Within PBEsol+D3, K2CsSbO4 (I-4, No. 82) is found to have a formation energy from the elements of -1.61 eV atom⁻¹. Within PET-OMAD-S (machine-learned potential), Tl3InP2Sb2 (C2, No. 5) is found to have a formation energy from the elements of 0.13 eV atom⁻¹.